First-principles data

[hybrid DFT (HSE06)] Rh4PtGa5 (P4/mmm), (101) surface, 8.6 Å film: work function Φ = 3.80 eV
[HSEsol] PdAuCuSn2, (11-20) film, about 9 Å thick (on the ordered crystal's own axes), with In for the outermost Sn: work function Φ = 4.59 eV
[N12] Au6Cu5In, (001) film, about 13 Å thick ({110} on the underlying cubic axes), with Ni for the outermost Au: work function Φ = 4.36 eV
[MS0] Hf3CSb (Cmcm), (100) surface, 7.0 Å film: work function Φ = 3.32 eV
[DFT-PBEsol] Rh6 Sc1 Zr5 (010) (Cmmm), film 6.9 angstroms in thickness: work function Φ = 4.04 eV
[HISS] Fe6Ga (R-3m), (0001) surface, 5.7 Å film (remark: doubtful: the cells may be in different spin or electronic states, so their differences needn't come from the stated change): work function Φ = 3.27 eV
[HSEsol] Ba4TeI4 (C2/m), (010) surface, 9.7 Å film: work function Φ = 2.14 eV
[DFT-PBEsol] Ag2 Cu1 Sb1 Te4 (100) (I-42m), film 12.4 angstroms in thickness: work function Φ = 4.87 eV
[TASK] Pt1 S1 Se1, I_Se (site 3 of 4) in a sheet, substituted fraction x = 1/12 (remark: doubtful): work function Φ = 4.47 eV
[DFT-PBEsol] Cu1 Pd3 Pt2 (110) (P4/mmm), film 3.9 angstroms in thickness: work function Φ = 5.41 eV
[hybrid DFT (HSE06)] Cu1 Hf5 Zn4 (110) (P4/mmm), film 9.2 angstroms in thickness: work function Φ = 4.32 eV
[DFT (r2SCAN)] ordered Ta0.25Nb0.75Ru (110) (P4/mmm), film 8.6 angstroms in thickness: work function Φ = 4.66 eV